rhombohedral Na6P4Pb3S16 [R3m] by r2SCAN shifted to the HSE06 gap with spin–orbit coupling => refractive index at 589 nm (across c) 2.51, refractive index at 589 nm (along c) 2.41
monoclinic Br2Cs2I4Th [C2/m] by r2SCAN+rVV10 shifted to the HSE06 gap => refractive index at 589 nm (at 47° from c) 1.97, refractive index at 589 nm (at 41° from a) 2.02, refractive index at 589 nm (along b) 2.04
orthorhombic C10H18AuClCuN4O4 [C222_1] by r2SCAN+rVV10 shifted to the HSE06 gap => refractive index at 589 nm (along a) 1.58, refractive index at 589 nm (along b) 1.70, refractive index at 589 nm (along c) 1.65
orthorhombic FrMnCmSe3 [Cmcm] by r2SCAN+rVV10 shifted to the HSE06 gap => refractive index at 589 nm (along a) 2.49, refractive index at 589 nm (along b) 2.28, refractive index at 589 nm (along c) 2.52
monoclinic C16H32N2O9 [C2] by r2SCAN+rVV10 shifted to the HSE06 gap => refractive index at 589 nm (at 15° from a) 1.63, refractive index at 589 nm (along b) 1.64, refractive index at 589 nm (at 11° from c) 1.65
tetragonal Mg6O8VZn [P4/mmm] by r2SCAN+U shifted to the HSE06 gap => refractive index at 589 nm (across c) 1.85, refractive index at 589 nm (along c) 1.82
triclinic MgMn2NaO4 [P-1] by r2SCAN+U shifted to the HSE06 gap => refractive index at 589 nm (at 51° from a) 1.86, refractive index at 589 nm (at 36° from b) 2.00, refractive index at 589 nm (at 39° from a) 2.07
monoclinic C6H5NS4 [P2_1/c] by r2SCAN+rVV10 shifted to the HSE06 gap => refractive index at 589 nm (along b) 2.05, refractive index at 589 nm (at 46° from c) 2.13, refractive index at 589 nm (at 41° from a) 2.23